First-principles data

clean TiN(100) vs. amorphous Si3N4 (4.3 NH2/nm², 4.3 NH/nm²), initial uptake of tricarbonyl(1,3-cyclohexadiene)ruthenium after the inhibitor bis(dimethylamino)dimethylsilane (100 Pa; a layer with a one-molecule gap in each cell wherever it stays), precursor at 10 Pa | transition-state theory on optB88-vdW//r²SCAN+rVV10 (no better than guessing on published processes) (remark: r2SCAN+rVV10 missed its lab check on sticking probabilities; first steps on ideal surfaces, not a film's selectivity; one patch of a glass that a learned potential made; the limits are for a further step that takes 1 s or no time; the slab has a lower form; this approach missed its lab check on selectivity; uptake on TiN(100) is rough) | lower limit of log10(uptake rate on TiN(100) / uptake rate on Si3N4) at 150 °C: 11.2 | lower limit of log10(uptake rate on TiN(100) / uptake rate on Si3N4) at 350 °C: 6.6 | upper limit of log10 of the uptake rate on TiN(100) over that on Si3N4 at 150 °C: 12.2 | upper limit of log10 of the uptake rate on TiN(100) over that on Si3N4 at 350 °C: 9.5